Q: What does DFT (r2SCAN) give for a vacant O site paired with an Al atom occupying a Zr lattice site in m-ZrO$_2$ (in its lowest form at each charge) (remark: not checked against measurements)?
A: The V$_{rel}$ (q = 0) is -2.2 Å³.

Q: What does DD-r2SCAN give for the Ga self-interstitial in alpha-GaN (in its lowest form at each charge) (remark: not checked against measurements)?
A: The defect relaxation volume in charge state +3 at E$_F$ = E$_{VBM}$ is 14.5 Å³, the relaxation volume ΔV$_{rel}$ of the +3 charge state, Fermi energy at the conduction band edge is 32.6 Å³, the formation energy shift per percent of tensile biaxial (001) strain, q = +3, at E$_F$ = E$_V$ is -386 meV/% and the strain sensitivity of the charged-state formation energy at the VBM, q = +3, uniaxial tensile stress along [100], signed per unit tensile strain is -130 meV/%.

Q: What does hybrid DFT (HSE06) give for a Fe atom occupying a Si lattice site in beta-SiC (in its lowest form at each charge) (remark: the spin is unsure; not checked against measurements)?
A: The defect relaxation volume in charge state +1 at E$_F$ = E$_{VBM}$ is 0.2 Å³, the relaxation volume ΔV$_{rel}$ of the +1 charge state, Fermi energy at the conduction band edge is -0.2 Å³, the lowest (most negative or least positive) strain derivative of the formation energy among defect orientations, (001) biaxial tension, charge state +1, Fermi level at the valence band maximum is -14 meV/%, the biaxial strain coefficient of the defect formation energy ((001) plane, tensile positive), highest value over all orientations, charge state +1, Fermi energy at the valence-band edge is 15 meV/%, the strain derivative of the defect formation energy for uniaxial stress along [110] (tensile strain positive), charge state +1, E$_F$ at the VBM, minimum over defect orientations is -8 meV/% and the strain coefficient of the formation energy (tension positive) for uniaxial loading along [110] with free lateral relaxation, most positive over orientations, charge +1, Fermi level at E$_V$ is 8 meV/%.

Q: What does RPBE give for substitutional Fe in Au in Fm$\bar{3}$m, #225 (remark: the same calculation in PBEsol missed its lab check)?
A: The relaxation volume is -4.1 Å³, the biaxial strain coefficient of the formation energy, (111) plane, tensile strain positive is 18 meV/% and the strain coefficient of the formation energy for uniaxial stress along [100], tension positive is 2 meV/%.

Q: What does DD-r2SCAN give for a Ti atom occupying a Hf lattice site paired with a N atom occupying an O lattice site in HfO$_2$ in Pca2$_1$, #29 (in its lowest form at each charge) (remark: not checked against measurements)?
A: The defect relaxation volume in charge state +3 at E$_F$ = E$_{VBM}$ is 0.8 Å³, the relaxation volume ΔV$_{rel}$ of the +3 charge state, Fermi energy at the conduction band edge is 6.2 Å³, the formation energy shift per percent of tensile biaxial (001) strain, q = +3, at E$_F$ = E$_V$ is 0 meV/% and the strain sensitivity of the charged-state formation energy at the VBM, q = +3, uniaxial tensile stress along [100], signed per unit tensile strain is -17 meV/%.

Q: What does DD-r2SCAN give for a Co atom occupying a Ga lattice site in ZnGaInO$_4$ in P2/m, #10 (with its cations ordered, in its lowest form at each charge) (remark: not checked against measurements)?
A: The defect relaxation volume in charge state -1 at E$_F$ = E$_{VBM}$ is 2.2 Å³ and the relaxation volume ΔV$_{rel}$ of the -1 charge state, Fermi energy at the conduction band edge is -1.5 Å³.

Task: estimate the DFT (r2SCAN) result for the Al self-interstitial in Al$_3$Cu$_2$ in P$\bar{3}$m1, #164 (in an open site, not as a dumbbell, lowest such form found).
Answer: relaxation volume in a 135-site supercell 11.6 Å³ and QTAIM charge of the Al interstitial atom -0.03 e

Task: estimate the RPBE result for a Ru atom occupying a Sc lattice site in L12 ScAl$_3$ (remark: not checked against measurements).
Answer: relaxation volume -6.0 Å³, lower bound over defect orientations of the formation energy change per unit tensile biaxial strain in the (001) plane 28 meV/%, (dE_f/dε_∥)_max over orientations, (001) biaxial strain, tension positive 88 meV/%, rate of change of the formation energy with uniaxial-stress tensile strain along [100], lowest value over orientations -13 meV/% and dE_f/dε for uniaxial stress ∥ [100] (ε > 0 in tension, max. over orientations) 36 meV/%

Task: estimate the DFT (r2SCAN) result for the P interstitial in Al$_2$Cu in I4/mcm, #140 (another low site, P next to 5 Al and 2 Cu, host Al displaced off the lattice sites, 1.54 Å from the nearest ideal Al site) (remark: rough, from a coarse k-mesh).
Answer: relaxation volume 22.5 Å³

Q: What does DFT (PBEsol) give for a Mo atom occupying an Al lattice site in CsCl-type AlNi (remark: not checked against measurements)?
A: The relaxation volume is 4.2 Å³, the biaxial strain coefficient of the formation energy, (001) plane, tensile strain positive is -32 meV/% and the strain coefficient of the formation energy for uniaxial stress along [100], tension positive is -10 meV/%.

Q: What does DFT (r2SCAN) give for a scandium–oxygen divacancy in bixbyite Sc$_2$O$_3$ (in its lowest form at each charge) (remark: not checked against measurements)?
A: The defect relaxation volume in charge state -2 at E$_F$ = E$_{VBM}$ is 6.4 Å³ and the relaxation volume ΔV$_{rel}$ of the -2 charge state, Fermi energy at the conduction band edge is 3.8 Å³.

Task: estimate the DFT (PBEsol) result for the B interstitial in C54 TiSi$_2$ in Fddd, #70 (in the lowest form on its migration path) (remark: not checked against measurements).
Answer: relaxation volume 4.5 Å³

Q: What does hybrid DFT (HSE06) give for a P atom occupying a Si lattice site paired with a P atom occupying a Ge lattice site in zinc-blende Si$_{0.5}$Ge$_{0.5}$ (an ordered alloy, in its lowest form at each charge) (remark: not checked against measurements)?
A: The defect relaxation volume in charge state +1 at E$_F$ = E$_{VBM}$ is -3.3 Å³, the relaxation volume ΔV$_{rel}$ of the +1 charge state, Fermi energy at the conduction band edge is -6.1 Å³, the formation energy shift per percent of tensile biaxial (001) strain, q = +1, at E$_F$ = E$_V$ is 23 meV/%, the strain derivative of the defect formation energy for uniaxial stress along [110] (tensile strain positive), charge state +1, E$_F$ at the VBM, minimum over defect orientations is -26 meV/% and the strain coefficient of the formation energy (tension positive) for uniaxial loading along [110] with free lateral relaxation, most positive over orientations, charge +1, Fermi level at E$_V$ is 48 meV/%.

Q: What does DD-r2SCAN give for a Zn atom occupying a Ga lattice site in beta-Ga$_2$O$_3$ (in its lowest form at each charge) (remark: not checked against measurements)?
A: The defect relaxation volume in charge state -1 at E$_F$ = E$_{VBM}$ is 4.0 Å³, the relaxation volume ΔV$_{rel}$ of the -1 charge state, Fermi energy at the conduction band edge is -3.2 Å³, the formation energy shift per percent of tensile biaxial (001) strain, q = -1, at E$_F$ = E$_V$ is -83 meV/% and the strain sensitivity of the charged-state formation energy at the VBM, q = -1, uniaxial tensile stress along [100], signed per unit tensile strain is -17 meV/%.

Q: What does DD-r2SCAN give for a vanadium atom occupying a Ti lattice site in anatase (TiO$_2$) (in its lowest form at each charge) (remark: not checked against measurements)?
A: The V$_{rel}$ (q = 0) is -1.1 Å³.

Task: estimate the DFT (r2SCAN) result for the H interstitial paired with a F atom occupying an O lattice site in ordered Hf$_{0.5}$Zr$_{0.5}$O$_2$ in Pc, #7 (an ordered alloy, in its lowest form at each charge) (remark: not checked against measurements).
Answer: defect relaxation volume in charge state -2 at E$_F$ = E$_{VBM}$ 7.1 Å³, relaxation volume ΔV$_{rel}$ of the -2 charge state, Fermi energy at the conduction band edge 2.9 Å³, formation energy shift per percent of tensile biaxial (001) strain, q = -2, at E$_F$ = E$_V$ -30 meV/% and strain sensitivity of the charged-state formation energy at the VBM, q = -2, uniaxial tensile stress along [100], signed per unit tensile strain 50 meV/%

Task: estimate the DFT (r2SCAN) result for a vacant N site paired with a C atom occupying a N lattice site in wurtzite AlN (in its lowest form at each charge) (remark: not checked against measurements).
Answer: defect relaxation volume in charge state +1 at E$_F$ = E$_{VBM}$ 6.3 Å³, relaxation volume ΔV$_{rel}$ of the +1 charge state, Fermi energy at the conduction band edge 13.0 Å³, formation energy shift per percent of tensile biaxial (001) strain, q = +1, at E$_F$ = E$_V$ -97 meV/%, strain derivative of the defect formation energy for uniaxial stress along [100] (tensile strain positive), charge state +1, E$_F$ at the VBM, minimum over defect orientations -39 meV/% and strain coefficient of the formation energy (tension positive) for uniaxial loading along [100] with free lateral relaxation, most positive over orientations, charge +1, Fermi level at E$_V$ -26 meV/%

Q: What does hybrid DFT (HSE06) give for the Ge interstitial in MgO in Fm$\bar{3}$m, #225 (in the lowest form on its migration path) (remark: not checked against measurements)?
A: The V$_{rel}$ (q = 0) is 37.0 Å³.

Q: What does DFT (r2SCAN) give for substitutional I in Ir in Fm$\bar{3}$m, #225?
A: The relaxation volume in a 216-site supercell is 8.2 Å³, the separation between the defect atom and its nearest Ir neighbour is 2.78 angstrom and the Bader net charge of the iodine atom forming the defect is 0.55 e.

Task: estimate the DD-r2SCAN result for substitutional Y in diamond (C) (in its lowest form at each charge).
Answer: V$_{rel}$ (q = 0) 17.1 Å³, lowest (most negative or least positive) strain derivative of the formation energy among defect orientations, (001) biaxial tension, q = 0 -911 meV/%, maximum dE_f/dε over defect orientations for biaxial tensile strain in the (001) plane, charge state 0 -882 meV/%, minimum ∂E$_{form}$/∂ε over orientations, uniaxial tension along [110] with lateral relaxation, charge state 0 -612 meV/% and strain derivative of the defect formation energy for uniaxial stress along [110] (tensile strain positive), charge state 0, maximum over defect orientations -290 meV/%

Q: What does DFT (r2SCAN) give for an oxygen–lanthanum divacancy in hexagonal La$_2$O$_3$ in P$\bar{3}$m1, #164 (in its lowest form at each charge) (remark: not checked against measurements)?
A: The defect relaxation volume in charge state -2 at E$_F$ = E$_{VBM}$ is 6.8 Å³ and the relaxation volume ΔV$_{rel}$ of the -2 charge state, Fermi energy at the conduction band edge is 6.2 Å³.

Q: What does DFT (r2SCAN) give for the Cu interstitial in diamond cubic Si (in the lowest form on its migration path) (remark: this method missed its lab check)?
A: The defect relaxation volume in charge state +1 at E$_F$ = E$_{VBM}$ is 5.5 Å³ and the relaxation volume ΔV$_{rel}$ of the +1 charge state, Fermi energy at the conduction band edge is 2.7 Å³.

Task: estimate the DD-r2SCAN result for an As-on-Ga antisite defect in zinc-blende GaAs (in its lowest form at each charge).
Answer: V$_{rel}$ (q = 0) 11.2 Å³, biaxial strain coefficient of the formation energy, (001) plane, tensile strain positive, charge state q = 0 -60 meV/% and strain coefficient of the formation energy for uniaxial stress along [110], tension positive, charge state q = 0 -29 meV/%

Q: What does DFT (r2SCAN) give for a C atom occupying a Si lattice site in Ni$_2$Si in Pnma, #62?
A: The relaxation volume in a 192-site supercell is -3.0 Å³, the separation between the defect atom and its nearest Ni neighbour is 1.93 angstrom, the off-center displacement of the C defect atom is 0.36 angstrom and the Bader net charge of the carbon atom forming the defect is -0.81 e.